Relaxed structures from a DFT study of these cases:
- B on Si's site with added H near the interface of HfO2/SiO2 on Si0.75Ge0.25(001) strained to Si
- B on Si's site near the interface of HfO2/SiO2 on Si0.75Ge0.25(001) strained to Si

They can include metastable forms and reference structures, such as a clean host or a free molecule. Learned potentials proposed many of the starting structures, and made any amorphous part.

A periodic cell (BGe22H4Hf33O130Si99, net moment 1 μB), relaxed in r2SCAN:
289
Lattice="10.8885 0 0 0 10.8885 0 1.0626 -0.3853 38.1647" pbc="T T T"
O 2.847 2.733 0.084
O 8.316 8.104 0.137
Si 4.05 3.834 0.233
Si 9.477 9.243 0.213
Si 1.595 1.72 0.329
Si 2 7.028 0.298
Si 4.076 9.356 0.292
Si 7.206 6.952 0.411
Si 7.503 1.772 0.49
Si 9.145 3.538 0.494
Ge 2.826 0.024 1.545
Si 0.246 8.105 1.506
Si 8.511 0.019 1.643
Si 5.678 2.739 1.614
Si 3.067 5.473 1.645
Ge 5.59 8.145 1.644
Ge 8.303 5.356 1.738
Ge 0.068 2.718 1.773
Si 4.296 1.337 2.943
Ge 1.56 4.173 3.005
Si 9.812 6.752 2.966
Si 1.523 9.485 2.976
Ge 7.023 9.577 2.98
Si 6.919 4.052 3.139
Si 4.335 6.766 3.12
Si 9.767 1.255 3.182
Si 5.613 0.001 4.381
Ge 2.935 2.695 4.364
Si 8.346 2.674 4.435
Si 0.202 5.467 4.441
Ge 8.406 8.119 4.355
Si 2.911 8.16 4.378
Si 5.651 5.426 4.521
Si 0.259 10.801 4.476
Si 1.593 1.323 5.809
Si 6.977 1.325 5.761
Si 4.261 4.057 5.796
Si 9.737 4.053 5.787
Si 1.567 6.811 5.765
Si 7.045 6.783 5.826
Si 4.287 9.505 5.777
Si 9.745 9.475 5.784
Ge 8.357 -0.043 7.143
Si 2.966 -0.003 7.177
Si 0.214 2.687 7.163
Ge 5.61 2.664 7.159
Ge 2.908 5.436 7.168
Si 8.412 5.426 7.179
Si 5.659 8.142 7.166
Ge 11.068 8.1 7.184
Si 9.744 1.321 8.529
Ge 6.998 4.072 8.546
Si 4.295 1.313 8.608
Si 1.549 4.056 8.554
Si 9.724 6.748 8.615
Si 4.319 6.771 8.553
Ge 1.573 9.518 8.554
Si 7.011 9.478 8.559
Si 5.687 -0.059 9.944
Si 11.038 -0.049 9.921
Ge 8.362 2.647 9.946
Si 2.949 2.747 9.915
Si 5.631 5.416 9.952
Si 11.107 5.396 9.959
Ge 2.965 8.124 9.968
Si 8.355 8.135 9.955
Si 1.558 1.341 11.144
Si 9.708 4.058 11.283
Si 1.574 6.753 11.346
Si 6.973 6.781 11.3
Si 4.376 9.481 11.331
Si 7.018 1.256 11.374
Si 4.308 4.069 11.374
Si 9.698 9.486 11.365
Ge 2.965 0.055 12.526
Ge 11.051 2.6 12.55
Si 5.672 2.633 12.716
Ge 8.343 5.436 12.68
Si 2.986 5.495 12.744
Si 11.102 8.127 12.697
Si 8.335 -0.094 12.815
Ge 5.651 8.071 12.815
Ge 1.552 4.022 13.882
Si 1.644 9.549 13.894
Si 9.784 1.244 14.077
Si 4.3 1.284 14.089
Si 7.071 3.955 14.062
Si 9.729 6.8 14.097
Si 4.205 6.836 14.32
Ge 7 9.44 14.367
Si 2.651 2.473 15.234
O 6.113 4.715 15.167
Si 10.916 5.161 15.24
Si 0.565 0.144 15.309
Si 8.743 2.891 15.331
Si 3.225 8.731 15.396
Si 5.04 10.368 15.429
B 5.269 5.66 15.625
Si 8.244 7.786 15.629
O 1.593 1.339 15.764
O 9.829 4.043 15.819
H 0.805 5.779 16.335
O 3.08 3.311 16.564
O 8.126 2.201 16.682
O 11.16 10.24 16.719
H 5.299 -0.079 16.83
O 2.441 8.646 16.872
O 5.063 5.781 16.97
O 8.827 8.029 17.162
Si 1.244 9.379 17.711
O 6.484 3.736 17.962
Si 2.61 3.41 18.112
Si 7.808 2.809 18.15
O 1.075 3.984 18.232
O 10.045 5.918 18.166
Si 5.309 4.81 18.259
Si 9.76 7.495 18.39
O 11.171 8.282 18.416
O 9.213 3.493 18.647
O 3.837 4.291 18.743
O 2.712 1.944 18.766
Si 10.506 4.494 18.808
O 1.927 10.309 18.849
O 7.322 1.655 19.16
O 5.927 5.672 19.48
Si 2.062 0.801 19.692
O 8.966 7.726 19.813
O 0.571 1.345 20.063
O 6.647 10.15 20.137
Si 7.493 0.642 20.401
O 10.726 4.742 20.381
O 9.1 0.367 20.521
O 2.922 0.596 21.041
Si 6.375 5.246 20.979
Si 10.363 1.093 21.198
O 7.822 4.588 21.23
Si 9.179 8.022 21.397
Hf 5.993 8.86 21.463
O 5.276 4.201 21.594
O 6.374 6.711 21.697
O 10.357 8.989 21.713
O 7.073 1.257 21.827
O 3.241 5.794 21.817
Hf 9.705 4.507 21.989
O 10.006 2.464 22.064
O 4.148 8.268 22.05
O 7.845 8.623 22.218
O 2.849 3.172 22.324
Si 3.879 4.402 22.35
O 9.316 6.624 22.268
O 1.544 7.738 22.293
O 10.981 0.31 22.482
Si 3.005 7.221 22.524
O 5.378 10.317 22.737
Hf 3.144 1.064 22.949
O 11.28 4.847 23.303
Hf 0.675 9.268 23.267
O 2.563 9.99 23.445
Hf 7.563 6.672 23.51
Hf 6.569 0.88 23.708
O 4.894 1.991 23.755
O 1.57 1.837 23.871
O 3.824 4.637 24.006
O 6.456 5.038 23.979
Hf 10.415 1.566 24.11
O 8.845 4.893 24.116
O 8.393 2.012 24.176
O 3.329 7.239 24.201
O 5.865 7.644 24.226
Hf 1.832 3.852 24.326
Hf 4.424 9.221 24.284
O 11.45 7.856 24.803
Hf 10.415 6.063 24.89
O 10.624 10.627 24.887
O 8.718 7.484 24.959
Hf 5.025 5.947 25.148
O 6.21 10.17 25.052
O 3.705 0.357 25.216
Hf 7.489 3.636 25.176
O 10.99 3.095 25.412
O 1.365 5.505 25.621
O 6.569 1.692 25.717
Hf 4.531 2.217 25.891
O 2.704 3.03 26.047
O 5.572 4.033 26.088
Hf 2.14 7.34 26.161
O 3.702 8.793 26.186
O 6.693 6.28 26.485
O 3.742 6.046 26.665
O 8.592 9.787 26.688
O 9.781 6.013 26.768
Hf 6.804 -0.234 26.921
Hf 10.511 10.44 26.941
O 1.446 0.792 27.003
Hf 8.285 7.601 26.952
O 1.263 9.133 27.025
O 7.983 3.77 27.069
Hf 3.007 10.488 27.065
O 9.915 1.471 27.188
Hf 0.925 2.731 27.308
O 4.681 0.894 27.513
O 6.484 8.823 27.716
Hf 6.496 4.924 28.054
O 1.927 6.917 28.225
O 9.954 7.954 28.191
O 7.258 1.14 28.353
O 10.379 3.924 28.359
Hf 8.866 2.506 28.538
O 2.231 3.799 28.47
O 4.894 3.666 28.605
Hf 3.358 5.486 28.646
O 8.009 6.177 28.712
Hf 9.942 5.863 28.911
O 5.207 6.393 29.003
O 2.756 9.729 29.024
O 10.61 10.346 29.026
Hf 0.816 8.521 29.136
Hf 5.589 1.886 29.364
O 0.913 1.876 29.504
Hf 5.752 8.331 29.548
O 7.286 3.475 29.565
O 5.399 10.484 29.817
O 3.718 1.509 30.052
O 11.059 6.94 30.273
O 9.267 1.885 30.431
Hf 2.348 2.974 30.351
O 2.893 5.116 30.533
O 7.367 8.196 30.527
Hf 10.889 0.495 30.74
Hf 3.596 10.364 30.678
O 9.525 4.666 30.897
O 4.39 8.469 31.046
O 0.901 9.364 31.044
O 5.841 2.503 31.398
Hf 7.918 3.243 31.555
O 1.935 0.854 31.756
O 1.045 3.688 31.806
Si 10.565 4.5 32.114
Si 7.696 8.401 32.095
O 3.493 3.381 32.223
O 7.061 4.927 32.229
Hf 11.15 7.868 32.3
O 9.869 0.091 32.428
O 2.379 7.211 32.417
O 9.158 7.842 32.361
O 7.448 9.951 32.457
Hf 2.501 5.182 32.611
Si 4.819 2.598 32.671
O 7.795 1.703 32.786
O 11.221 5.811 32.78
O 6.487 7.589 32.916
O 3.198 9.833 32.857
O 4.247 1.114 33.037
Si 8.396 0.241 33.072
Si 2.734 0.472 33.144
O 4.71 5.941 33.092
Hf 4.038 7.948 33.12
O 9.747 3.577 33.211
Si 6.36 5.935 33.244
O 5.427 3.311 34.008
O 11.183 8.709 34.097
O 1.909 0.771 34.462
O 2.428 5.173 34.572
O 8.252 0.047 34.694
O 7.169 5.829 34.658
Si 9.966 3.419 34.874
O 3.402 7.587 34.976
O 11.495 2.873 35.213
O 8.777 2.486 35.413
O 9.623 4.896 35.417
O 9.245 7.451 35.401
O 3.475 2.526 35.484
Si 5.103 2.779 35.533
Si 10.745 8.116 35.525
Si 1.942 1.948 35.587
Si 8.473 6.042 35.616
Si 2.427 6.421 35.599
Si 7.795 1.218 35.709
O 6.182 1.545 35.659
O 11.807 6.949 35.879
O 5.439 3.764 36.792
O 10.807 9.182 36.781
O 1.848 1.249 37.046
O 2.834 5.836 37.064
O 7.86 5.955 37.117
O 8.117 0.743 37.209
H 10.706 3.59 37.341
H 5.798 9.543 37.253
O 4.026 7.873 37.977

A periodic cell (BGe22H4Hf33O130Si99, charge +1), relaxed in HSE06:
289
Lattice="10.8885 0 0 0 10.8885 0 1.0626 -0.3853 38.1647" pbc="T T T"
O 2.808 2.733 0.133
Si 4.014 3.824 0.244
O 8.272 8.114 0.182
Si 9.444 9.236 0.221
Si 1.561 1.714 0.338
Si 1.959 7.027 0.296
Si 4.026 9.363 0.295
Si 7.169 6.953 0.413
Si 7.461 1.767 0.502
Si 9.092 3.532 0.51
Si 0.202 8.094 1.514
Ge 2.782 0.023 1.562
Si 8.471 0.014 1.647
Si 5.635 2.732 1.628
Si 3.024 5.472 1.645
Ge 5.538 8.142 1.64
Ge 10.907 2.709 1.774
Ge 8.252 5.352 1.751
Si 4.249 1.336 2.952
Ge 1.506 4.176 2.996
Si 9.761 6.749 2.971
Si 1.471 9.481 2.979
Ge 6.969 9.578 2.974
Si 6.864 4.051 3.148
Si 4.282 6.768 3.12
Si 9.716 1.253 3.186
Ge 8.345 8.115 4.35
Si 5.559 -0.002 4.383
Ge 2.874 2.696 4.357
Si 8.293 2.672 4.433
Si 0.144 5.46 4.44
Si 2.856 8.159 4.377
Si 5.591 5.43 4.519
Si 0.205 10.797 4.475
Si 1.531 1.324 5.804
Si 6.921 1.325 5.754
Si 4.195 4.064 5.783
Si 9.677 4.05 5.784
Si 1.504 6.81 5.755
Si 6.979 6.786 5.826
Si 4.228 9.506 5.773
Si 9.682 9.476 5.772
Ge 8.299 -0.043 7.134
Ge 5.547 2.674 7.138
Si 2.906 -0.001 7.168
Si 11.036 2.68 7.159
Ge 2.836 5.433 7.159
Si 8.342 5.422 7.169
Si 5.592 8.147 7.168
Ge 10.997 8.095 7.171
Si 9.679 1.318 8.527
Si 1.475 4.052 8.545
Ge 6.935 4.065 8.54
Si 4.244 6.769 8.538
Ge 1.498 9.52 8.533
Si 4.232 1.328 8.583
Si 9.642 6.751 8.598
Si 6.953 9.485 8.553
Si 10.966 -0.06 9.917
Si 5.64 -0.019 9.914
Si 2.881 2.743 9.898
Si 5.557 5.421 9.934
Si 11.007 5.385 9.933
Ge 8.29 2.637 9.951
Ge 2.88 8.118 9.954
Si 8.282 8.132 9.952
Si 1.477 1.346 11.12
Si 4.294 9.529 11.247
Si 4.249 4.065 11.345
Si 9.607 4.075 11.282
Si 1.434 6.771 11.307
Si 6.887 6.78 11.287
Si 6.942 1.272 11.402
Si 9.618 9.486 11.364
Ge 2.899 0.059 12.495
Ge 10.969 2.604 12.521
Si 5.599 2.669 12.743
Ge 8.233 5.433 12.701
Si 2.841 5.451 12.665
Si 10.978 8.104 12.721
Si 8.258 -0.11 12.827
Ge 5.594 8.16 12.767
Si 1.634 9.48 13.835
Ge 1.469 4.001 13.875
Si 9.745 1.219 14.041
Si 3.864 7.104 13.99
Si 4.232 1.276 14.053
Si 6.966 3.982 14.146
Si 9.604 6.777 14.132
Ge 6.96 9.421 14.408
Si 2.604 2.457 15.203
O 5.986 4.78 15.24
Si 10.851 5.162 15.224
Si 0.543 0.108 15.287
Si 8.709 2.86 15.338
Si 5.028 10.419 15.43
Si 3.232 8.799 15.473
O 1.552 1.312 15.705
O 9.77 4.039 15.775
Si 8.131 7.725 15.759
O 6.892 6.735 16.2
B 6.123 5.623 16.309
H 0.747 5.782 16.309
O 3.053 3.278 16.509
O 8.196 2.14 16.7
O 11.143 10.223 16.69
H 5.247 -0.022 16.833
O 2.421 8.674 16.89
O 8.905 8.055 17.162
Si 1.24 9.448 17.741
Si 2.705 3.515 18.071
O 6.614 3.642 18.065
Si 5.529 4.861 18.127
Si 7.95 2.746 18.192
O 1.18 4.103 18.221
O 10.113 5.96 18.194
Si 9.804 7.53 18.428
O 3.968 4.464 18.482
O 11.198 8.358 18.472
O 9.351 3.484 18.6
O 2.812 2.098 18.826
Si 10.597 4.532 18.829
O 1.974 10.455 18.758
O 7.502 1.569 19.172
O 6.045 5.695 19.423
Si 2.137 0.907 19.684
O 9.009 7.756 19.835
O 0.636 1.405 20.057
O 6.741 10.1 20.135
Si 7.609 0.567 20.426
O 10.778 4.74 20.399
O 9.218 0.306 20.547
Si 6.428 5.249 20.939
O 2.991 0.618 21.008
Si 10.453 1.091 21.206
O 7.862 4.572 21.211
Si 9.212 8.019 21.431
O 5.298 4.23 21.538
Hf 6.034 8.838 21.473
O 6.423 6.702 21.676
O 7.172 1.19 21.834
O 3.256 5.793 21.818
O 10.377 8.984 21.779
Hf 9.735 4.496 22.004
O 4.19 8.251 22.014
O 10.054 2.448 22.066
O 7.878 8.6 22.246
O 2.905 3.173 22.31
Si 3.92 4.411 22.335
O 9.344 6.604 22.261
O 1.591 7.756 22.288
O 11.103 0.319 22.471
Si 3.046 7.227 22.52
O 5.431 10.295 22.744
Hf 3.183 1.068 22.936
O 11.306 4.833 23.311
Hf 0.735 9.271 23.287
O 2.633 9.993 23.434
Hf 7.594 6.663 23.514
Hf 6.619 0.861 23.713
O 4.933 1.962 23.741
O 1.626 1.856 23.87
O 3.871 4.637 23.989
O 6.494 5.029 23.984
Hf 10.472 1.574 24.106
O 8.879 4.885 24.108
O 8.441 2.009 24.183
O 3.371 7.248 24.192
O 5.898 7.632 24.218
Hf 1.88 3.862 24.334
Hf 4.465 9.225 24.3
O 11.492 7.853 24.809
O 10.67 -0.25 24.881
Hf 10.449 6.059 24.894
O 8.755 7.463 24.959
O 6.25 10.168 25.063
O 3.743 0.349 25.231
Hf 7.523 3.628 25.184
Hf 5.062 5.936 25.152
O 11.036 3.087 25.413
O 1.401 5.508 25.614
O 6.603 1.692 25.703
Hf 4.563 2.204 25.88
O 2.744 3.033 26.045
O 5.605 4.025 26.088
Hf 2.177 7.338 26.171
O 3.73 8.795 26.192
O 6.724 6.276 26.486
O 3.773 6.046 26.666
O 8.637 9.781 26.687
O 9.815 6.008 26.77
Hf 6.853 -0.238 26.93
Hf 10.553 10.45 26.942
O 1.483 0.792 27.01
Hf 8.322 7.592 26.956
O 1.298 9.136 27.033
O 8.006 3.765 27.079
Hf 3.04 10.487 27.082
O 9.953 1.476 27.2
Hf 0.955 2.728 27.315
O 4.713 0.908 27.516
O 6.534 8.826 27.729
Hf 6.528 4.926 28.059
O 1.959 6.913 28.226
O 9.989 7.936 28.196
O 7.283 1.144 28.353
O 10.407 3.922 28.365
Hf 8.893 2.506 28.546
O 2.261 3.788 28.477
O 4.926 3.682 28.62
Hf 3.391 5.476 28.649
O 8.042 6.177 28.708
Hf 9.974 5.862 28.912
O 5.23 6.4 29.004
O 2.784 9.727 29.039
O 10.64 10.338 29.02
Hf 0.844 8.517 29.138
Hf 5.612 1.89 29.363
O 0.932 1.872 29.517
O 7.31 3.466 29.573
Hf 5.781 8.335 29.554
O 5.419 10.482 29.807
O 3.747 1.513 30.061
O 11.083 6.936 30.278
O 9.28 1.873 30.434
Hf 2.367 2.971 30.358
O 2.906 5.108 30.532
O 7.387 8.202 30.54
Hf 10.903 0.486 30.74
Hf 3.629 10.37 30.685
O 9.549 4.646 30.92
O 0.9 9.358 31.046
O 4.426 8.483 31.063
O 5.864 2.493 31.411
Hf 7.938 3.235 31.562
O 1.955 0.843 31.758
O 1.073 3.687 31.821
Si 10.592 4.49 32.131
Si 7.72 8.4 32.105
O 3.517 3.386 32.219
O 7.077 4.915 32.249
Hf 11.164 7.861 32.3
O 9.888 0.089 32.434
O 2.402 7.214 32.424
O 9.177 7.837 32.367
O 7.472 9.946 32.477
Hf 2.524 5.186 32.608
Si 4.833 2.595 32.673
O 7.825 1.701 32.8
O 11.247 5.807 32.779
O 6.514 7.584 32.923
O 3.22 9.836 32.864
O 4.252 1.118 33.044
Si 8.42 0.238 33.08
Si 2.746 0.469 33.147
O 4.734 5.949 33.099
Hf 4.06 7.95 33.124
O 9.783 3.575 33.24
Si 6.38 5.935 33.249
O 5.419 3.303 34.022
O 11.183 8.697 34.108
O 1.914 0.772 34.46
O 2.441 5.182 34.572
O 8.269 0.047 34.705
O 7.18 5.828 34.668
Si 9.981 3.412 34.895
O 3.423 7.589 34.986
O 11.503 2.866 35.254
O 8.796 2.475 35.435
O 9.621 4.881 35.449
O 9.258 7.433 35.427
O 3.479 2.502 35.514
Si 5.102 2.762 35.538
Si 10.753 8.107 35.532
Si 1.945 1.932 35.596
Si 8.478 6.032 35.625
Si 2.443 6.427 35.593
Si 7.802 1.216 35.709
O 6.192 1.543 35.662
O 11.83 6.961 35.896
O 5.422 3.733 36.815
O 10.791 9.164 36.801
O 1.844 1.224 37.052
O 2.834 5.836 37.066
O 7.849 5.955 37.123
O 8.094 0.746 37.221
H 5.744 9.553 37.259
H 10.655 3.587 37.362
O 3.961 7.894 38.006

A periodic cell (BGe22H4Hf33O130Si99, net moment 1 μB), relaxed in HSE06:
289
Lattice="10.8885 0 0 0 10.8885 0 1.0626 -0.3853 38.1647" pbc="T T T"
O 2.855 2.729 0.11
Si 4.056 3.827 0.246
O 8.325 8.105 0.162
Si 9.487 9.239 0.224
Si 1.606 1.715 0.344
Si 2.008 7.035 0.304
Si 4.08 9.361 0.303
Si 7.214 6.956 0.421
Si 7.505 1.77 0.51
Si 9.142 3.532 0.515
Si 0.255 8.106 1.518
Ge 2.834 0.025 1.564
Si 5.683 2.74 1.632
Si 3.075 5.476 1.649
Si 8.519 0.017 1.652
Ge 5.594 8.148 1.654
Ge 0.073 2.717 1.782
Ge 8.308 5.356 1.752
Si 4.304 1.339 2.957
Ge 1.565 4.178 3.009
Si 9.82 6.753 2.975
Si 1.528 9.486 2.989
Ge 7.028 9.58 2.989
Si 4.343 6.766 3.128
Si 9.773 1.254 3.191
Si 6.923 4.054 3.152
Si 5.619 0.005 4.39
Ge 2.938 2.7 4.37
Si 8.355 2.677 4.439
Si 0.207 5.47 4.448
Ge 8.411 8.119 4.361
Si 2.92 8.163 4.383
Si 5.661 5.431 4.53
Si 0.266 10.805 4.485
Si 1.597 1.328 5.817
Si 6.984 1.331 5.762
Si 4.268 4.065 5.796
Si 9.744 4.056 5.792
Si 1.574 6.816 5.764
Si 7.054 6.786 5.839
Si 4.293 9.509 5.782
Si 9.751 9.478 5.785
Ge 8.363 -0.038 7.14
Si 2.974 0.003 7.18
Si 0.219 2.693 7.17
Ge 5.618 2.675 7.156
Ge 2.915 5.442 7.166
Si 8.427 5.432 7.19
Si 5.661 8.146 7.172
Ge 11.078 8.108 7.182
Si 9.746 1.325 8.528
Ge 7.004 4.081 8.55
Si 4.303 1.327 8.603
Si 1.56 4.063 8.554
Si 4.318 6.779 8.558
Si 9.749 6.755 8.621
Ge 1.578 9.525 8.558
Si 7.018 9.482 8.556
Si 5.697 -0.041 9.929
Si 11.04 -0.04 9.92
Ge 8.364 2.65 9.948
Si 2.958 2.757 9.913
Si 8.368 8.141 9.944
Si 5.632 5.427 9.952
Si 11.14 5.411 9.97
Ge 2.962 8.128 9.98
Si 1.56 1.354 11.133
Si 9.726 4.067 11.259
Si 6.982 6.795 11.282
Si 4.382 9.506 11.304
Si 7.013 1.266 11.378
Si 4.317 4.076 11.375
Si 1.599 6.755 11.395
Si 9.704 9.492 11.359
Ge 2.961 0.059 12.511
Ge 11.066 2.626 12.543
Si 5.669 2.653 12.725
Ge 8.339 5.423 12.652
Si 11.075 8.122 12.711
Si 8.346 -0.077 12.804
Si 3.049 5.502 12.792
Ge 5.682 8.13 12.775
Ge 1.561 4.047 13.887
Si 1.637 9.549 13.874
Si 7.041 3.998 14.044
Si 4.288 1.298 14.07
Si 9.775 1.281 14.055
Si 9.681 6.789 14.089
Si 4.346 6.86 14.316
Ge 7.02 9.483 14.349
Si 2.643 2.477 15.224
Si 10.893 5.174 15.223
Si 0.556 0.154 15.288
Si 8.703 2.925 15.317
Si 3.247 8.739 15.36
Si 5.045 10.39 15.396
Si 8.152 7.754 15.634
O 1.585 1.341 15.731
O 9.805 4.054 15.787
B 5.645 6.242 15.828
O 6.919 6.705 15.933
H 0.763 5.795 16.328
O 3.069 3.281 16.566
O 8.15 2.176 16.66
O 11.172 10.241 16.693
H 5.302 -0.066 16.8
O 2.461 8.656 16.836
O 5.072 5.615 16.884
O 8.836 8.012 17.111
Si 1.257 9.375 17.676
O 6.479 3.664 17.925
Si 7.824 2.775 18.128
Si 2.602 3.399 18.106
O 1.074 3.987 18.224
Si 5.319 4.747 18.227
O 10.049 5.917 18.159
Si 9.763 7.496 18.349
O 11.179 8.275 18.362
O 9.208 3.494 18.617
O 3.842 4.267 18.727
O 2.689 1.939 18.769
Si 10.503 4.491 18.794
O 1.934 10.296 18.824
O 7.356 1.622 19.143
O 5.949 5.607 19.444
Si 2.052 0.781 19.68
O 8.988 7.744 19.781
O 11.443 1.3 20.053
O 6.637 10.135 20.122
Si 7.49 0.617 20.392
O 10.708 4.717 20.368
O 9.092 0.335 20.537
O 2.91 0.585 21.028
Si 6.367 5.221 20.961
Si 10.357 1.065 21.197
O 7.806 4.567 21.244
Si 9.18 8.004 21.372
Hf 5.985 8.839 21.443
O 5.26 4.195 21.585
O 6.358 6.692 21.663
O 10.347 8.963 21.738
O 7.059 1.239 21.809
O 3.231 5.788 21.823
Hf 9.697 4.487 21.98
O 4.147 8.256 22.042
O 10.007 2.44 22.055
O 9.302 6.6 22.231
O 7.836 8.589 22.184
O 2.845 3.171 22.327
Si 3.872 4.399 22.35
O 1.548 7.737 22.296
O 10.978 0.293 22.482
Si 3.005 7.218 22.525
O 5.396 10.287 22.735
Hf 3.128 1.056 22.934
O 11.262 4.827 23.303
Hf 0.678 9.258 23.272
O 2.571 9.984 23.439
Hf 7.557 6.656 23.482
Hf 6.565 0.868 23.693
O 4.879 1.961 23.741
O 1.562 1.836 23.856
O 3.822 4.631 24.002
O 6.454 5.03 23.982
Hf 10.415 1.561 24.102
O 8.838 4.884 24.102
O 8.388 2.005 24.167
O 3.332 7.237 24.198
O 5.864 7.626 24.213
Hf 1.828 3.846 24.326
Hf 4.428 9.213 24.282
O 11.445 7.848 24.805
Hf 10.408 6.053 24.881
O 8.71 7.457 24.94
O 10.628 10.63 24.888
Hf 5.027 5.935 25.149
O 6.207 10.169 25.052
O 3.699 0.345 25.223
Hf 7.483 3.629 25.174
O 10.994 3.079 25.411
O 1.36 5.502 25.606
O 6.561 1.691 25.693
Hf 4.525 2.201 25.871
O 2.699 3.019 26.038
O 5.568 4.023 26.087
Hf 2.139 7.331 26.16
O 3.695 8.787 26.181
O 6.687 6.274 26.489
O 3.736 6.041 26.663
O 8.598 9.778 26.68
O 9.775 6.009 26.76
Hf 6.813 -0.239 26.915
Hf 8.288 7.589 26.941
Hf 10.517 10.44 26.942
O 1.449 0.784 27.013
O 1.267 9.129 27.028
O 7.972 3.761 27.07
Hf 3.009 10.479 27.07
O 9.922 1.468 27.199
Hf 0.925 2.721 27.31
O 4.682 0.9 27.506
O 6.498 8.826 27.721
Hf 6.499 4.923 28.057
O 1.925 6.907 28.22
O 9.96 7.938 28.183
O 7.253 1.143 28.341
O 10.376 3.921 28.356
Hf 8.863 2.504 28.538
O 2.234 3.788 28.471
O 4.9 3.677 28.622
Hf 3.361 5.478 28.645
O 8.013 6.176 28.705
Hf 9.946 5.864 28.903
O 5.203 6.399 29.001
O 2.761 9.72 29.031
O 10.614 10.334 29.023
Hf 0.818 8.514 29.133
Hf 5.589 1.884 29.362
O 0.914 1.873 29.517
O 7.289 3.468 29.57
Hf 5.762 8.334 29.551
O 5.397 10.481 29.805
O 3.724 1.507 30.056
O 11.056 6.937 30.269
O 9.259 1.869 30.424
Hf 2.352 2.972 30.355
O 2.885 5.106 30.529
O 7.371 8.209 30.537
Hf 10.887 0.486 30.738
Hf 3.602 10.364 30.681
O 9.538 4.64 30.919
O 0.892 9.355 31.041
O 4.408 8.48 31.055
O 5.852 2.488 31.405
Hf 7.925 3.235 31.559
O 1.941 0.838 31.758
O 1.064 3.681 31.821
Si 10.582 4.485 32.13
Si 7.711 8.404 32.101
O 3.512 3.386 32.214
O 7.072 4.916 32.249
Hf 11.158 7.859 32.302
O 9.878 0.092 32.432
O 2.396 7.208 32.42
O 9.169 7.843 32.358
O 7.464 9.948 32.478
Hf 2.515 5.182 32.614
Si 4.826 2.592 32.672
O 7.815 1.701 32.795
O 11.24 5.805 32.772
O 6.508 7.585 32.92
O 3.21 9.833 32.859
O 4.244 1.113 33.033
Si 8.411 0.241 33.084
Si 2.738 0.466 33.147
O 4.733 5.948 33.102
Hf 4.054 7.947 33.124
O 9.781 3.572 33.241
Si 6.38 5.936 33.255
O 5.424 3.295 34.016
O 11.185 8.696 34.102
O 1.918 0.771 34.465
O 2.445 5.186 34.573
O 8.27 0.05 34.705
O 7.188 5.834 34.668
Si 9.989 3.412 34.9
O 3.422 7.593 34.98
O 11.514 2.865 35.246
O 8.804 2.475 35.43
O 9.629 4.884 35.442
O 9.266 7.438 35.416
O 3.49 2.507 35.501
Si 5.114 2.764 35.542
Si 10.761 8.11 35.534
Si 1.958 1.933 35.603
Si 8.488 6.037 35.631
Si 2.449 6.429 35.601
Si 7.813 1.216 35.721
O 6.203 1.542 35.662
O 11.832 6.956 35.884
O 5.447 3.743 36.805
O 10.818 9.171 36.794
O 1.873 1.228 37.057
O 2.852 5.849 37.068
O 7.87 5.963 37.129
O 8.12 0.751 37.226
H 5.799 9.549 37.265
H 10.695 3.578 37.358
O 4.025 7.885 37.994
